Computed values

crystal & space group & expt. & theory & calculated smallest valence-to-conduction band gap at the same k-point [eV] \\
\hline
zinc-blende cadmium selenide & F-43m & band gap 1.67 eV (zincblende) & hybrid DFT (HSE06) & 1.173 \\